Calculated properties

interstitial C at the Σ9 (221)[1-10] symmetric tilt grain boundary in fluorite CoSi2, 0.79 solute atoms per nm² / r2SCAN meta-GGA (remark: not checked against measurements) / segregation energy from the same sort of site in bulk CoSi$_2$ (negative if bound) at the most stable site -0.46 eV